Computed values

Task: estimate the HSE12 result for CV<sub>2</sub> (P-3m1) (remark: doubtful).
Answer: average band velocity magnitude at E<sub>F</sub> 3.095 10⁵ m/s

Q: What does DFT-PBEsol give for Lu<sub>2</sub>ZrIn (P4/mmm) (constrained to the Sc<sub>2</sub>ZrIn lattice) (remark: doubtful)?
A: The average band velocity magnitude at E<sub>F</sub> is 3.074 10⁵ m/s.

Task: estimate the DFT-HSE06 result for PdCuSi<sub>2</sub> (P4/mmm) (remark: doubtful).
Answer: average band velocity magnitude at E<sub>F</sub> 9.236 10⁵ m/s

Q: What does optB86b-vdW give for CaLuGaSi (Amm2) (constrained to the CaLaGaSi lattice) (remark: doubtful)?
A: The average band velocity magnitude at E<sub>F</sub> is 3.035 10⁵ m/s.

Task: estimate the LAK result for AgAu (P4/nmm) (remark: doubtful).
Answer: average band velocity magnitude at E<sub>F</sub> 11.49 10⁵ m/s

Q: What does DFT-r2SCAN give for Pd<sub>3</sub>Zn (Pmmm)?
A: The average band velocity magnitude at E<sub>F</sub> is 3.264 10⁵ m/s, the intraband plasma frequency ω<sub>p</sub> (isotropic average) is 5.399 eV and the directionally averaged resistivity–mean free path product is 9.674 10⁻¹⁶ Ω m².

Q: What does HSE12s give for MoGeO<sub>2</sub> (R-3m) (uniaxial [11-20] strain of -1%)?
A: The average band velocity magnitude at E<sub>F</sub> is 7.282 10⁵ m/s, the E<sub>strained</sub> − E<sub>unstrained</sub> is 0.887 meV per atom and the axial stress under uniaxial loading (tensile positive) is -2.145 GPa.

Q: What does DFT-PBEsol give for CuAg3 (Pm-3m) (on the lattice of PdAg3) (remark: doubtful)?
A: The average band velocity magnitude at E<sub>F</sub> is 9.725 10⁵ m/s.

Task: estimate the DFT-PBEsol result for ZrAuLi (I4mm) (constrained to the ZrAuCu lattice).
Answer: average band velocity magnitude at E<sub>F</sub> 2.003 10⁵ m/s, intraband plasma frequency ω<sub>p</sub> (isotropic average) 1.576 eV, ħω_p,ab 1.686 eV, Drude plasma energy ħω_p along the c axis 1.328 eV, directionally averaged resistivity–mean free path product 51.42 10⁻¹⁶ Ω m² and in-plane ρλ product 46.28 10⁻¹⁶ Ω m²

Task: estimate the rMS-RPBEl result for Y2NiMg (P4/mmm) (on the lattice of Y2NiZn) (remark: doubtful).
Answer: average band velocity magnitude at E<sub>F</sub> 4.008 10⁵ m/s

Q: What does DFT-r2SCAN give for TiTaWGa (F-43m) (remark: doubtful)?
A: The average band velocity magnitude at E<sub>F</sub> is 1.893 10⁵ m/s.

Q: What does DFT-r2SCAN give for BaCuAs<sub>2</sub> (R-3m) (remark: doubtful)?
A: The average band velocity magnitude at E<sub>F</sub> is 5.007 10⁵ m/s.

Task: estimate the DFT-r2SCAN result for SrYAg<sub>2</sub> (P4/mmm).
Answer: average band velocity magnitude at E<sub>F</sub> 4.697 10⁵ m/s, intraband plasma frequency ω<sub>p</sub> (isotropic average) 4.768 eV, ħω_p,ab 5.019 eV, Drude plasma energy ħω_p along the c axis 4.222 eV, directionally averaged resistivity–mean free path product 11.81 10⁻¹⁶ Ω m² and in-plane ρλ product 11.02 10⁻¹⁶ Ω m²

Task: estimate the rev-vdW-DF2 result for MoPt<sub>2</sub> (I4/mmm) (constrained to the TaPt<sub>2</sub> lattice).
Answer: average band velocity magnitude at E<sub>F</sub> 2.152 10⁵ m/s

Q: What does DFT (LDA) give for ScLa (P4/nmm) (remark: doubtful)?
A: The average band velocity magnitude at E<sub>F</sub> is 2.143 10⁵ m/s.

Q: What does DFT-r2SCAN give for AuPd2In (I4/mmm) (remark: doubtful)?
A: The average band velocity magnitude at E<sub>F</sub> is 10.29 10⁵ m/s.

Q: What does DFT (LDA) give for ZnNbPt<sub>2</sub> (P4/mmm) (constrained to the MgNbPt<sub>2</sub> lattice) (remark: doubtful)?
A: The average band velocity magnitude at E<sub>F</sub> is 6.091 10⁵ m/s.

Q: What does revTPSS give for W3Cr (Fm-3m) (remark: doubtful)?
A: The average band velocity magnitude at E<sub>F</sub> is 4.040 10⁵ m/s.

Q: What does DFT-PBEsol give for AgCu (Pm-3m) (on the lattice of PdCu) (remark: doubtful)?
A: The average band velocity magnitude at E<sub>F</sub> is 11.16 10⁵ m/s.

Task: estimate the HSE12s result for TaNbPd2 (P4/mmm) (remark: doubtful).
Answer: average band velocity magnitude at E<sub>F</sub> 5.205 10⁵ m/s

Task: estimate the DFT-PBEsol result for SrSbAs (P3m1) (constrained to the BaSbAs lattice) (remark: doubtful).
Answer: average band velocity magnitude at E<sub>F</sub> 5.793 10⁵ m/s and ρ<sub>0λ</sub> along c 108.3 10⁻¹⁶ Ω m²

Q: What does DFT-r2SCAN give for AuInAg<sub>2</sub> (P4mm) (constrained to the AuInSn<sub>2</sub> lattice) (remark: doubtful)?
A: The average band velocity magnitude at E<sub>F</sub> is 8.222 10⁵ m/s.

Task: estimate the r²SCAN+SOC result for MgLa2Y (I-4m2).
Answer: average band velocity magnitude at E<sub>F</sub> 2.509 10⁵ m/s

Task: estimate the DFT-r2SCAN result for WPt (Pmma) (on the lattice of VPt).
Answer: average band velocity magnitude at E<sub>F</sub> 4.477 10⁵ m/s

Task: estimate the SCAN result for B2 MnPd (Pm-3m) (+2.4% biaxial strain in the (001) plane, other dimensions held) (remark: not the ground state; doubtful).
Answer: average band velocity magnitude at E<sub>F</sub> 5.696 10⁵ m/s

Q: What does DFT-HSE06 give for IrPt (Pmma) (remark: doubtful)?
A: The average band velocity magnitude at E<sub>F</sub> is 4.057 10⁵ m/s.

Task: estimate the DFT-HSE06 result for Ba<sub>2</sub>SrNa (F-43m) (remark: doubtful).
Answer: average band velocity magnitude at E<sub>F</sub> 3.246 10⁵ m/s

Q: What does HISS give for ZrAuCuAl (F-43m) (on the lattice of ZrNiCuAl) (remark: doubtful)?
A: The average band velocity magnitude at E<sub>F</sub> is 8.081 10⁵ m/s.

Q: What does DFT (LDA) give for Ba<sub>2</sub>ZnCu (P4/mmm) (remark: doubtful)?
A: The average band velocity magnitude at E<sub>F</sub> is 3.770 10⁵ m/s.

Task: estimate the DFT-HSE06 result for NiPdAgIn (Pmmm) (remark: doubtful).
Answer: average band velocity magnitude at E<sub>F</sub> 6.169 10⁵ m/s

Q: What does DFT-r2SCAN give for Hf2PdAg (P4/mmm) (on the lattice of Lu2PdAg) (remark: doubtful)?
A: The average band velocity magnitude at E<sub>F</sub> is 3.385 10⁵ m/s.

Q: What does r²SCAN-L give for Cr2MoFe (Fm-3m) (remark: not the ground state; doubtful)?
A: The average band velocity magnitude at E<sub>F</sub> is 2.276 10⁵ m/s.